Computed values

With DFT (PBEsol), we obtain for Mg6Cd2Zn4Te9S3 (Pm) a density of 4.484 g/cm^3, a mean nearest-neighbour distance of 2.580 Å, a unit cell dimension a of 7.476 Å, a b of 4.336 Å, a unit-cell edge length c of 21.58 Å and a conventional-cell β of 96.48 °.
With HISS, we obtain for the LaAgSeTe(11-20) surface (R-3m, no. 166) (7.1 Å thin film) a computed electronic band gap of 2.29 eV.
Calculations on a neutral Nb-on-Pt antisite (site 4 of 4) in Zr2NbPt9 (P4/mmm, no. 123) (supercell size: 24 atoms) with HSE06 hybrid DFT (remark: doubtful: the average over energy may be far from the value at the Fermi level itself, and can even change the other way) yield a D(E) averaged from about 0.4 eV below to about 0.4 eV above E_F of 0.290 states/eV per atom.
Calculations on a Ru substitutional on Ta (site 2 of 2) in 4Hb-TaSe2 (1 in every 12 substituted) with PET-OMat-S (machine-learned potential) (remark: doubtful: it includes the strain energy of another functional's geometry) yield an energy of substitution of 0.87 eV.
Calculations on Li2CdSiTe2Se2 (C2, no. 5) with rMS-RPBEl yield a conduction-band effective mass of 0.20 m_e.
With PET-OMat-S (machine-learned potential), we obtain for LaRhGa4SiGe (P4mm, no. 99) a Voigt–Reuss–Hill shear modulus of 34.75 GPa, a Young's modulus E in the Hill approximation of 91.26 GPa, a highest Γ-point phonon frequency of the simulation cell of 356.1 cm^-1, an alloy formation enthalpy from the P4/mmm parent compounds LaRhGa4Si2 and LaRhGa4Ge2 of 0.649 meV/atom, a VRH Poisson's ratio of 0.313 and an aggregate compressional wave velocity V_P of 4.358 km/s.
Calculations on the SrCuGa2Al(100) surface (I-4m2, no. 119) (8.4 Å thin film) with HSE06 hybrid DFT yield a D(E) averaged from about 0.2 eV below to about 0.2 eV above E_F of 0.406 states/eV per atom.
With v2-sregTM, we obtain for the GaAl3N3As(11-20) surface (P3m1, no. 156) (6.5 Å thin film) a VBM depth below vacuum of 4.74 eV.
With LDA+U, we obtain for a sheet of NiBi2F8 a highest spin magnetic moment among all atomic sites of 1.792 μ_B.
Calculations on a Br substitutional on O in rhombohedral BaTiO3 (1 in every 21 substituted) with r2SCAN meta-GGA yield a unit cell dimension a of 5.796 Å, a unit-cell edge length c of 7.088 Å, an average of the 2 shortest interatomic distances from the doping site of 2.487 Å and a relative change in volume per atom of 5.148 %.
Calculations on the BaMn2C2(101) surface (I4/mmm, no. 139) (10.2 Å thin film) with SevenNet-0 (machine-learned potential) yield a specific surface energy of 0.98 J m-2.
Calculations on Mg4ZnSn3 (P4/mmm, no. 123) with PET-OMAD-S (machine-learned potential) yield a Voigt–Reuss–Hill shear modulus of 12.74 GPa, a Young's modulus E in the Hill approximation of 35.11 GPa, a second-order elastic constant C11 of 75.20 GPa, a second-order elastic constant C12 of 29.39 GPa, a second-order elastic constant C13 of 39.53 GPa and a second-order elastic constant C33 of 64.02 GPa.